Formula; Case; Theory; Remark; Result
amorphous Al₂O₃ with 7.2 OH/nm²; "reaction O-[C6H15Si]* + MoCl5 → O-MoCl4* + [C6H15Si]Cl at a full inhibitor layer of butyl(dimethylamino)dimethylsilane (bound by SiMe2(nBu)(NMe2) + H* → SiC6H15* + C2H7N; 2.7 per nm²), 1.11 nm² cell, gas at 10 Pa"; transition-state theory on HSE06-D3(BJ)//r2SCAN+rVV10; "not checked against measurements; an unconfirmed saddle; one patch of a glass that a learned potential made; the separated products may be too high; the slab has a lower form; with estimated vibrations"; "log10 of the net rate per site in s⁻¹, ignoring competing reactions (250 °C) -13.3; log10 of the net rate per site in s⁻¹, ignoring competing reactions (400 °C) -10.9; log10 of the net rate per site in s⁻¹, ignoring competing reactions (550 °C) -9.3"
clean W(110); "reaction LaCp3 → C15H14La* + H* (by C-H scission; LaCp3 = tris(cyclopentadienyl)lanthanum), 1.13 nm² cell, gas at 10 Pa"; transition-state theory on optB88-vdW//r2SCAN+rVV10; "r2SCAN+rVV10 missed its lab check on sticking probabilities; crowded by its periodic images; the adsorbed molecule has a nearly broken bond"; "log10 of the net rate per site in s⁻¹, ignoring competing reactions (150 °C) 4.1; log10 of the net rate per site in s⁻¹, ignoring competing reactions (250 °C) 4.1; log10 of the net rate per site in s⁻¹, ignoring competing reactions (350 °C) 4.1; log10 of the net rate per site in s⁻¹, ignoring competing reactions (450 °C) 4.0"
TiN (100), bare; "reaction [C4H10N]* + MoCl5 → Cl* + [C4H10N]MoCl4 at a full inhibitor layer of butylamine (bound by BuNH2 → C4H10N* + ½ H2; 5.6 per nm²), 1.78 nm² cell, gas at 10 Pa"; transition-state theory on r2SCAN+rVV10; "not checked against measurements; from a constrained structure, not a true saddle; in the adsorbed product the ligand only bridges to the surface; the adsorbed precursor is ionized, so this holds only at about one per cell; the separated products may be too high; the top may be a constrained point on the way into the layer; with estimated vibrations"; "log10 of the net rate per site in s⁻¹, ignoring competing reactions (250 °C) 4.1; log10 of the net rate per site in s⁻¹, ignoring competing reactions (400 °C) 4.1; log10 of the net rate per site in s⁻¹, ignoring competing reactions (550 °C) 4.0"
bare Cu(111); "reaction [CH3S]* + HfCl4 → Cl* + [CH3S]HfCl3 at a full inhibitor layer of methanethiol (bound by MeSH → CH3S* + ½ H2; 6.1 per nm²), 1.48 nm² cell, gas at 10 Pa"; transition-state theory on rev-vdW-DF2//r2SCAN+rVV10; "not checked against measurements; from a constrained structure, not a true saddle; the separated products may be too high; with estimated vibrations"; "log10 of the net rate per site in s⁻¹, ignoring competing reactions (150 °C) -4.1; log10 of the net rate per site in s⁻¹, ignoring competing reactions (250 °C) -2.3; log10 of the net rate per site in s⁻¹, ignoring competing reactions (350 °C) -1.1"
amorphous TiO₂ with 4.1 OH/nm²; "reaction Ru(tmm)(CO)3 → Ru(tmm)(CO)2* + CO (Ru(tmm)(CO)3 = tricarbonyl(trimethylenemethane)ruthenium) at a full inhibitor layer of pyridine (bound by pyridine + H* → C5H6N*; 1.4 per nm²), less one molecule per cell,, 1.46 nm² cell, gas at 10 Pa"; transition-state theory on HSE06-D3(BJ)//r2SCAN+rVV10; "not checked against measurements; an unconfirmed saddle; one patch of a glass that a learned potential made; with estimated vibrations"; "log10 of the net rate per site in s⁻¹, ignoring competing reactions (150 °C) -13.9; log10 of the net rate per site in s⁻¹, ignoring competing reactions (250 °C) -11.4; log10 of the net rate per site in s⁻¹, ignoring competing reactions (350 °C) -9.7"
a-Si₃N₄ with 4.3 NH₂/nm² and 4.3 NH/nm²; "reaction N-H* + MoCl5 → N-MoCl4* + HCl at a full inhibitor layer of butylamine (bound by BuNH2 → C4H11N*; 1.7 per nm²), less one molecule per cell,, 1.16 nm² cell, gas at 10 Pa"; transition-state theory on HSE06-D3(BJ)//r2SCAN+rVV10; "not checked against measurements; an unconfirmed saddle; its edge-sharing tetrahedra may be unusually reactive; its electronic state is in doubt; one patch of a glass that a learned potential made; the separated products may be too high; the slab has a lower form; with estimated vibrations"; "log10 of the net rate per site in s⁻¹, ignoring competing reactions (250 °C) 4.1; log10 of the net rate per site in s⁻¹, ignoring competing reactions (400 °C) 4.1; log10 of the net rate per site in s⁻¹, ignoring competing reactions (550 °C) 4.0"
amorphous SiO₂ with 4.1 OH/nm²; "reaction Mo(CO)6 → Mo(CO)5* + CO at a full inhibitor layer of CF3COOH (bound by CF3COOH + OH* → C2O2F3* + H2O; 3.4 per nm²), less one molecule per cell,, 1.45 nm² cell, gas at 10 Pa"; transition-state theory on HSE06-D3(BJ)//r2SCAN+rVV10; "not checked against measurements; one patch of a glass that a learned potential made; the slab has a lower form; with estimated vibrations"; "log10 of the net rate per site in s⁻¹, ignoring competing reactions (150 °C) -11.3; log10 of the net rate per site in s⁻¹, ignoring competing reactions (250 °C) -9.2; log10 of the net rate per site in s⁻¹, ignoring competing reactions (350 °C) -7.7"
Si0.5Ge0.5(100)-(2×1), with one H on each dimer atom; reaction Ge-H* + SiHCl3 → Ge-Cl* + SiH2Cl2, 1.22 nm² cell, gas at 10 Pa; transition-state theory on ωB97M-V//r2SCAN+rVV10; "r2SCAN+rVV10 missed its lab check on sticking probabilities; one random arrangement of the alloy"; "log10 of the net rate per site in s⁻¹, ignoring competing reactions (150 °C) -14.4; log10 of the net rate per site in s⁻¹, ignoring competing reactions (250 °C) -11.6; log10 of the net rate per site in s⁻¹, ignoring competing reactions (350 °C) -9.6; log10 of the net rate per site in s⁻¹, ignoring competing reactions (450 °C) -8.2"
clean Ru(0001); "reaction Ru(dmbd)(CO)3 → C9H9O3Ru* + H* (by C-H scission; Ru(dmbd)(CO)3 = tricarbonyl(2,3-dimethylbutadiene)ruthenium) at a full inhibitor layer of butanal (bound by butanal → C4H7O* + ½ H2; 3.8 per nm²), less one molecule per cell,, 1.57 nm² cell, gas at 10 Pa"; transition-state theory on rev-vdW-DF2//r2SCAN+rVV10; "not checked against measurements; assumes that the H is carried off; with estimated vibrations"; "log10 of the net rate per site in s⁻¹, ignoring competing reactions (150 °C) -5.1; log10 of the net rate per site in s⁻¹, ignoring competing reactions (250 °C) -4.7; log10 of the net rate per site in s⁻¹, ignoring competing reactions (350 °C) -4.3"
clean Co(0001); "reaction [C6H17N2Si]* + Ru(EtCp)2 → EtCp* + [C6H17N2Si]Ru(EtCp)* (Ru(EtCp)2 = bis(ethylcyclopentadienyl)ruthenium) at a full inhibitor layer of bis(dimethylamino)dimethylsilane (bound by SiMe2(NMe2)2 → SiC6H17N2* + ½ H2; 0.7 per nm²), 1.47 nm² cell, gas at 10 Pa"; transition-state theory on r2SCAN+rVV10; "not checked against measurements; from a constrained structure, not a true saddle; the product can fall back, so it assumes a further step that takes 1 s; with estimated vibrations"; "log10 of the net rate per site in s⁻¹, ignoring competing reactions (150 °C) -16.9; log10 of the net rate per site in s⁻¹, ignoring competing reactions (250 °C) -14.3; log10 of the net rate per site in s⁻¹, ignoring competing reactions (350 °C) -13.9"
model native oxide of Cu: Cu₂O(100), bridging OH coverage 5.6 per nm²; reaction O-H* + WCl5 → O-WCl4* + HCl, 1.43 nm² cell, gas at 10 Pa; transition-state theory on r2SCAN+rVV10; "this method missed its lab check on sticking probabilities; a lower, reacted state exists; an electron probably moves on adsorption; includes a rearrangement of the surface; with estimated vibrations"; "log10 of the net rate per site in s⁻¹, ignoring competing reactions (150 °C) 4.1; log10 of the net rate per site in s⁻¹, ignoring competing reactions (250 °C) 4.1; log10 of the net rate per site in s⁻¹, ignoring competing reactions (350 °C) 4.0; log10 of the net rate per site in s⁻¹, ignoring competing reactions (450 °C) 4.0"
hydroxylated m-ZrO₂(1̄11) surface (4.5 bridging OH/nm²); "reaction MoCl5 → MoCl4* + Cl* at a full inhibitor layer of aniline (bound by aniline + OH* → C6H6N* + H2O; 2.3 per nm²), less one molecule per cell,, 1.33 nm² cell, gas at 10 Pa"; transition-state theory on HSE06-D3(BJ)//r2SCAN+rVV10; "not checked against measurements; the product can fall back, so it assumes a further step that takes 1 s; with estimated vibrations"; "log10 of the net rate per site in s⁻¹, ignoring competing reactions (250 °C) -1.7; log10 of the net rate per site in s⁻¹, ignoring competing reactions (400 °C) -1.3; log10 of the net rate per site in s⁻¹, ignoring competing reactions (550 °C) -1.0"
bare Pt(111); "reaction MoO2Cl2 → MoO2Cl* + Cl* at a full inhibitor layer of acetylacetone (enol) (bound by Hacac → C5H7O2* + ½ H2; 2.4 per nm²), 1.67 nm² cell, gas at 10 Pa"; transition-state theory on optB88-vdW//r2SCAN+rVV10; "not checked against measurements; a higher saddle may lie on the way; an unconfirmed saddle; the inhibitors move aside, over an unknown barrier; the product can fall back, so it assumes a further step that takes 1 s; with estimated vibrations"; "log10 of the net rate per site in s⁻¹, ignoring competing reactions (250 °C) -6.9; log10 of the net rate per site in s⁻¹, ignoring competing reactions (400 °C) -8.2; log10 of the net rate per site in s⁻¹, ignoring competing reactions (550 °C) -9.1"
bare amorphous HfO2; reaction MoO2Cl2 → MoO2Cl* + Cl*, 1.19 nm² cell, gas at 10 Pa; transition-state theory on ωB97M-V//r2SCAN+rVV10; "r2SCAN+rVV10 missed its lab check on sticking probabilities; no saddle was found; one patch of a glass that a learned potential made; the path is probably at a poor site; the product can fall back, so it assumes a further step that takes 1 s"; "log10 of the net rate per site in s⁻¹, ignoring competing reactions (150 °C) -1.3; log10 of the net rate per site in s⁻¹, ignoring competing reactions (250 °C) -0.9; log10 of the net rate per site in s⁻¹, ignoring competing reactions (350 °C) -0.7; log10 of the net rate per site in s⁻¹, ignoring competing reactions (450 °C) -0.5"
clean Mo(110); "reaction Ru(EtCp)2 → C14H17Ru* + H* (by C-H scission; Ru(EtCp)2 = bis(ethylcyclopentadienyl)ruthenium) at a full inhibitor layer of ethanol (bound by EtOH → C2H5O* + ½ H2; 5.9 per nm²), 1.54 nm² cell, gas at 10 Pa"; transition-state theory on r2SCAN+rVV10; "not checked against measurements; an unconfirmed saddle; assumes that the H is carried off; with estimated vibrations"; "log10 of the net rate per site in s⁻¹, ignoring competing reactions (150 °C) -6.4; log10 of the net rate per site in s⁻¹, ignoring competing reactions (250 °C) -5.5; log10 of the net rate per site in s⁻¹, ignoring competing reactions (350 °C) -4.8"
a-Si₂N₂O surface with 1.7 NH₂ nm⁻², 3.4 OH nm⁻² and 3.4 NH nm⁻²; reaction O-H* + MoOCl4 → O-MoCl4(OH)*, 1.18 nm² cell, gas at 10 Pa; transition-state theory on HSE06-D3(BJ)//r2SCAN+rVV10; "r2SCAN+rVV10 missed its lab check on sticking probabilities; a higher saddle may lie on the way; its edge-sharing tetrahedra may be unusually reactive; one patch of a glass that a learned potential made; the product can fall back, so it assumes a further step that takes 1 s; the product is barely a minimum; the slab has a lower form; with estimated vibrations"; "log10 of the net rate per site in s⁻¹, ignoring competing reactions (150 °C) -11.2; log10 of the net rate per site in s⁻¹, ignoring competing reactions (250 °C) -11.3; log10 of the net rate per site in s⁻¹, ignoring competing reactions (350 °C) -11.8; log10 of the net rate per site in s⁻¹, ignoring competing reactions (450 °C) -12.2"
4H-SiC(0001) surface with each outermost Si atom capped by a single H; reaction Si-H* + Hf(NMe2)4 → Si-Hf(NMe2)3* + HNMe2 (Hf(NMe2)4 = tetrakis(dimethylamido)hafnium), 0.98 nm² cell, gas at 10 Pa; transition-state theory on HSE06-D3(BJ)//r2SCAN+rVV10; "r2SCAN+rVV10 missed its lab check on sticking probabilities; from a constrained structure, not a true saddle; on the hexagonally stacked one of this polytype's two terraces; with estimated vibrations"; "log10 of the net rate per site in s⁻¹, ignoring competing reactions (150 °C) -6.8; log10 of the net rate per site in s⁻¹, ignoring competing reactions (250 °C) -6.6; log10 of the net rate per site in s⁻¹, ignoring competing reactions (350 °C) -6.4; log10 of the net rate per site in s⁻¹, ignoring competing reactions (450 °C) -6.2"
Ru(0001) surface covered by disordered RuO₂ with 3.8 OH/nm² (Ru native-oxide model); "reaction [C6H6N]* + HfCl4 → Cl* + [C6H6N]HfCl3 at a full inhibitor layer of aniline (bound by aniline + OH* → C6H6N* + H2O; 3.8 per nm²), 1.57 nm² cell, gas at 10 Pa"; transition-state theory on optB88-vdW//r2SCAN+rVV10; "not checked against measurements; from a constrained structure, not a true saddle; its electronic state is in doubt; one patch of a glass that a learned potential made; the products lie above the transition state; with estimated vibrations"; "log10 of the net rate per site in s⁻¹, ignoring competing reactions (150 °C) -7.3; log10 of the net rate per site in s⁻¹, ignoring competing reactions (250 °C) -6.2; log10 of the net rate per site in s⁻¹, ignoring competing reactions (350 °C) -5.5"
amorphous InGaZnO4 with 6.9 OH per nm²; "reaction O-H* + Hf(NMe2)4 → O-Hf(NMe2)3* + HNMe2 (Hf(NMe2)4 = tetrakis(dimethylamido)hafnium) at a full inhibitor layer of aniline (bound by aniline + OH* → C6H6N* + H2O; 4.3 per nm²), less one molecule per cell,, 1.16 nm² cell, gas at 10 Pa"; transition-state theory on r2SCAN+rVV10; "not checked against measurements; one patch of a glass that a learned potential made; the slab has a lower form; with estimated vibrations"; "log10 of the net rate per site in s⁻¹, ignoring competing reactions (150 °C) -6.8; log10 of the net rate per site in s⁻¹, ignoring competing reactions (250 °C) -6.7; log10 of the net rate per site in s⁻¹, ignoring competing reactions (350 °C) -6.7"